DFT results

Compound & Symmetry & System & Functional & Result \\
\hline
AuBa$_{2}$N$_{2}$ & P-1, #2 & neutral missing barium atom (V$_{\mathrm{Ba}}$), 30-atom cell & rev-vdW-DF2 & density of states within about 0.4 eV of the Fermi energy 0.576 states/eV per atom \\
NiSbS & P213 & (001) surface, 11.7 Å film & r2SCAN meta-GGA & mean NN distance 2.380 angstrom; slab thickness d between the centres of the outermost atoms 10.53 angstrom; minimum nearest-neighbour distance 2.277 angstrom \\